Simulation summary

According to PET-OMAD-S (machine-learned potential), a P atom occupying a Se lattice site (P_Se) (site 1 of 3) in Cd7 S5 Se3 Zn1 (space group P3m1) (1 in 9) has an energy of substitution of 1.74 eV.

According to r2SCAN+rVV10, an Au atom occupying a Cu lattice site (Au_Cu) (site 2 of 2) in Cu2 Mg1 Zn10 (space group P1̄) (1 in 4) has an energy of substitution of -0.11 eV.